## HfSiO₄(100) [I4₁/amd] grown on Al₄C₃(0001) [R-3m]
r²SCAN+rVV10 with HSE06 band edges results
band offset VBM(HfSiO₄) − VBM(Al₄C₃): -4.93 eV
band offset CBM(HfSiO₄) − CBM(Al₄C₃): 0.219 eV

## LuVO₄(100) [I4₁/amd] grown on Ca₂GeO₄(101) [Pnma]
r²SCAN+rVV10 with HSE06 band edges results
band offset VBM(LuVO₄) − VBM(Ca₂GeO₄): -0.443 eV
band offset CBM(LuVO₄) − CBM(Ca₂GeO₄): -1.47 eV

## ZnS(110) [F-43m] grown on Sr₂ZnN₂(001) [I4/mmm], coincidence cell 2
r²SCAN+rVV10 with HSE06 band edges results
band offset VBM(ZnS) − VBM(Sr₂ZnN₂): -2.59 eV
band offset CBM(ZnS) − CBM(Sr₂ZnN₂): -0.809 eV

## Fm-3m ZrO2(110) on Amm2 BaTiO3(010)
r²SCAN+rVV10 with HSE06 band edges results
band offset VBM(ZrO₂) − VBM(BaTiO₃): -0.102 eV
band offset CBM(ZrO₂) − CBM(BaTiO₃): 1.38 eV

## NdBO₃(100) [Pnma] grown on SiO₂(10-10) [P3₂21]
r²SCAN+rVV10 with HSE06 band edges results
remark: 4f levels left out
band offset VBM(NdBO₃) − VBM(SiO₂): 1.18 eV
band offset CBM(NdBO₃) − CBM(SiO₂): -0.264 eV

## Ar(100) [Fm-3m] grown on Zn₂V₂O₇(110) [C2/m]
r²SCAN+rVV10 with HSE06 band edges results
band offset VBM(Ar) − VBM(Zn₂V₂O₇): -2.92 eV
band offset CBM(Ar) − CBM(Zn₂V₂O₇): 4.04 eV

## BaTiO₃(110) [P4mm] grown on AgAlO₂(10-10) [P6₃/mmc]
r²SCAN+rVV10 with HSE06 band edges results
band offset VBM(BaTiO₃) − VBM(AgAlO₂): -1.56 eV
band offset CBM(BaTiO₃) − CBM(AgAlO₂): -1.15 eV

## P2/c ZnWO4(110) on P3121 GeO2(10-11)
r²SCAN+rVV10 with HSE06 band edges results
band offset VBM(ZnWO₄) − VBM(GeO₂): 1.06 eV
band offset CBM(ZnWO₄) − CBM(GeO₂): -0.0242 eV

## F-43m BP(111)B on 4H SiC(0001)A
r²SCAN+rVV10 with HSE06 band edges results
band offset VBM(BP) − VBM(SiC): 1.15 eV
band offset CBM(BP) − CBM(SiC): -0.0389 eV

## SrS(100) [Fm-3m] grown on MgO(100) [Fm-3m]
r²SCAN+rVV10 with HSE06 band edges results
band offset VBM(SrS) − VBM(MgO): 0.892 eV
band offset CBM(SrS) − CBM(MgO): -2.38 eV

## RbO(011) [Immm] grown on AgTcO₄(101) [I4₁/a]
r²SCAN+rVV10 with HSE06 band edges results
band offset VBM(RbO) − VBM(AgTcO₄): 1.43 eV
band offset CBM(RbO) − CBM(AgTcO₄): 2.41 eV

## Mg₂Si(111) [Fm-3m] grown on RbHoO₂(10-14) [R-3m]
r²SCAN+rVV10 with HSE06 band edges results
remark: 4f levels left out
band offset VBM(Mg₂Si) − VBM(RbHoO₂): 3.84 eV
band offset CBM(Mg₂Si) − CBM(RbHoO₂): -0.689 eV

## Li₂O(111) [Fm-3m] grown on Ca₂SnO₄(010) [Pbam]
r²SCAN+rVV10 with HSE06 band edges results
band offset VBM(Li₂O) − VBM(Ca₂SnO₄): 1.03 eV
band offset CBM(Li₂O) − CBM(Ca₂SnO₄): 3.22 eV

## RbMnF₃(111) [Pm-3m] grown on Be₂C(111) [Fm-3m]
r²SCAN+rVV10 with HSE06 band edges results
band offset VBM(RbMnF₃) − VBM(Be₂C): -2.59 eV
band offset CBM(RbMnF₃) − CBM(Be₂C): 0.987 eV

## Li₂Te(111) [Fm-3m] grown on PbTiO₃(100) [Pm-3m]
r²SCAN+rVV10 with HSE06 band edges results
band offset VBM(Li₂Te) − VBM(PbTiO₃): 1.86 eV
band offset CBM(Li₂Te) − CBM(PbTiO₃): 2.07 eV

## R-3m BaGeF6(11-20) on R-3 BaSnF6(11-20)
r²SCAN+rVV10 with HSE06 band edges results
band offset VBM(BaGeF₆) − VBM(BaSnF₆): 0.616 eV
band offset CBM(BaGeF₆) − CBM(BaSnF₆): 1.42 eV

## CdTe(100) [F-43m] grown on Ba₅Sb₄(100) [Cmce]
r²SCAN+rVV10 with HSE06 band edges results
band offset VBM(CdTe) − VBM(Ba₅Sb₄): -0.701 eV
band offset CBM(CdTe) − CBM(Ba₅Sb₄): -0.123 eV

## SrF₂(110) [Fm-3m] grown on MoS₂(0001) [P6₃/mmc], coincidence cell 2
r²SCAN+rVV10 with HSE06 band edges results
band offset VBM(SrF₂) − VBM(MoS₂): -3.06 eV
band offset CBM(SrF₂) − CBM(MoS₂): 4.56 eV

## RbF(100) [Fm-3m] grown on K₂MgH₄(001) [I4/mmm]
r²SCAN+rVV10 with HSE06 band edges results
band offset VBM(RbF) − VBM(K₂MgH₄): -3.72 eV
band offset CBM(RbF) − CBM(K₂MgH₄): -0.582 eV

## BeAl₂O₄(101) [Pnma] grown on 4H SiC(11-20)
r²SCAN+rVV10 with HSE06 band edges results
band offset VBM(BeAl₂O₄) − VBM(SiC): -2.00 eV
band offset CBM(BeAl₂O₄) − CBM(SiC): 3.26 eV

## BP(100) [F-43m] grown on Lu₂O₃(100) [Ia-3]
r²SCAN+rVV10 with HSE06 band edges results
band offset VBM(BP) − VBM(Lu₂O₃): 3.45 eV
band offset CBM(BP) − CBM(Lu₂O₃): -0.315 eV

## Ibam SiS2(010) on P4/nmm NdOBr(001)
r²SCAN+rVV10 with HSE06 band edges results
remark: 4f levels left out
band offset VBM(SiS₂) − VBM(NdOBr): 0.411 eV
band offset CBM(SiS₂) − CBM(NdOBr): -1.21 eV

## ZnGeN₂(010) [Pna2₁] grown on InPO₄(011) [Cmcm]
r²SCAN+rVV10 with HSE06 band edges results
band offset VBM(ZnGeN₂) − VBM(InPO₄): 1.46 eV
band offset CBM(ZnGeN₂) − CBM(InPO₄): 0.199 eV

## PrOI(001) [P4/nmm] grown on Ba₂OTe(001) [P4/nmm]
r²SCAN+rVV10 with HSE06 band edges results
remark: 4f levels left out
band offset VBM(PrOI) − VBM(Ba₂OTe): -2.27 eV
band offset CBM(PrOI) − CBM(Ba₂OTe): -0.361 eV